Cu2ZnMnIn2O6 (space group Pm) (start: r²SCAN+U) was studied in G₀W₀@r²SCAN+U with spin-orbit coupling, where its r²SCAN+U-based G₀W₀ fundamental gap including spin–orbit interaction equals 1.46 eV and its conduction-band-edge exchange splitting ΔE_ex (G₀W₀/r²SCAN+U, with SOC) equals 0.00 eV.